Q: What does ωB97M-V/SMD//B3LYP-D4 give for the third transition state in the aqueous cleavage of the Si-Si bond of SiF3-SiF3 (a cluster model of silicon) by HF (3 further explicit waters, etchant at 1 mol/L, associative path; at this point: Si-O forms and H transfer)?
A: The intrinsic atomic orbital charge on the central Si is 2.17 e, the intrinsic atomic orbital charge on the leaving Si is 1.26 e and the Si-O Wiberg bond order (forming bond) is 0.09.

Q: What does optB88-vdW//rev-vdW-DF2 give for SiHCl3 on Br-covered, Si-terminated TiSi2(111) (C54 phase, Br coverage 8.8 nm⁻²) (1.36 nm² surface supercell) (remark: the same calculation in rev-vdW-DF2 missed its lab check on clean surfaces; the surface itself rearranges; the layer has a lower arrangement that the search missed; the search may have missed a lower arrangement of the layer; may include a further rebuilding of the surface; the layer is metastable)?
A: The adsorption energy (negative if bound) is -0.51 eV.

Task: estimate the optB88-vdW//rev-vdW-DF2 result for the reaction CHC* → CH* + C* on Al/Cu-terminated η2-CuAl(001) (axes b < c < a) (remark: not checked against measurements).
Answer: reaction energy (each species adsorbed separately) 0.17 eV

Q: What does HSE06-D3(BJ)//r2SCAN+rVV10 give for the reaction H2S → SH* + H* (dissociative adsorption) on bare (-111) surface of monoclinic HfO2 (1.31 nm² surface cell) (remark: not checked against measurements)?
A: The adsorption energy before reaction (negative if bound) is -0.95 eV, the reaction energy (from the separated reactants to the product) is -1.45 eV and the reaction energy (from the separated reactants to the product, at the best site found) is -1.95 eV.

Q: What does LAK on r2SCAN geometries give for an In atom (bonded to 6 O; 3.02 Å from the defect) at interstitial H (charge -1; as H on metal; nearest metals Zn at 1.8 Å, Zn at 1.8 Å, Zn at 2.5 Å, Zn at 2.7 Å and In at 3.0 Å) in a-In–Ga–Zn–O with cation ratio In:Ga:Zn = 1:1:2 (remark: such values missed their lab check, which had only other elements; a learned potential made the glass; usually not the lowest form at this charge; the sign means little, as η is near 1)?
A: The quadrupole coupling C_Q of ¹¹⁵In is 155 MHz.

Task: estimate the r2SCAN+rVV10//rev-vdW-DF2 result for Co(CO)3(NO) adsorbed on Co/Si-terminated CoSi(100) precovered with 12.8 H per nm² (1.17 nm² cell) (remark: the same calculation in rev-vdW-DF2 missed its lab check on clean surfaces; the layer rearranges into a higher form than its reference, and a lower one may exist; an adsorbed state may be short-lived; it may split as it lands; a pose with a barely broken bond is lower; the slab's lower magnetic state isn't used).
Answer: change in adsorption energy from the clean surface (positive if weaker) 1.22 eV

Q: What does r2SCAN on r2SCAN+rVV10 geometries give for a surface Pt atom (bonded to 9 Pt, and to In of the adsorbate; level with the adsorbate-free surface's top heavy atom; one of 3 alike) beside the adsorbed product of the step InMe3 → InMe2* + Me* on uncovered (111) face of platinum (surface concentration Γ = 0.94 nm⁻²) (remark: the program warned about the relaxation's electronic state; the product may have lower forms)?
A: The Bader charge of Pt (ground state) is -0.14 e and the Bader charge of Pt (with the core hole, counting its charge) is -0.07 e.

Task: estimate the r2SCAN+rVV10//rev-vdW-DF2 result for the reaction NiCp2* → Ni(Cp)* + (Cp)* on Ni/Si-terminated NiSi(111) precovered with 2.6 H per nm² (1.54 nm² surface supercell) (remark: the same calculation in rev-vdW-DF2 missed its lab check on clean surfaces' barriers; DFT didn't follow the whole path; the clean surface's value is doubtful).
Answer: energy of the transition state less that on the clean surface, both relative to the gas 0.37 eV